Computed values

osbornite (TiN), point defect v_Ti×, supercell of 32 atoms, under titanium-rich conditions | PBE+rVV10L (remark: doubtful: it includes the strain energy of another functional's geometry) | formation energy: 3.5 eV
ordered Sn₀.₅Ge₀.₅S₂ [P3m1], point defect Geᵢ×, 24-atom supercell, referenced to the pure elements | PBE+D3(BJ) | formation energy: 0.1 eV
Ga4TeSe3 [P3m1], neutral Ga-on-Te antisite, 32-atom cell, from the pure elements | DFT (LDA) (remark: doubtful: it includes the strain energy of another functional's geometry) | formation energy: 2.7 eV
ordered Mo₀.₅W₀.₅S₂ [P6̄m2], point defect v_S× (next to 3 Mo), +1.6% biaxial (0001) strain, 24-atom supercell, elemental reference states | DFT (LDA) (remark: doubtful: it includes the strain energy of another functional's geometry) | formation energy: 3.9 eV
NiHf₆Sb₂ [P31m], point defect v_Sb×, 27-atom supercell, referenced to the pure elements | PET-OMat-S (machine-learned potential) | formation energy: 3.3 eV
PdPtSi₂ [P2₁/m], point defect v_Pd×, 32-atom supercell, referenced to the pure elements | DFT-PBEsol | formation energy: 1.8 eV
C49 HfSi₂, point defect Oᵢ×, supercell of 30 atoms, under hafnium-rich conditions | WC (remark: doubtful: it includes the strain energy of another functional's geometry) | formation energy: -1.4 eV
GeSi₂ [P1̄], point defect Ge_Si× (site 4 of 4), supercell of 24 atoms, under germanium-rich conditions | MACE-MPA-0 (machine-learned potential) | formation energy: 0.1 eV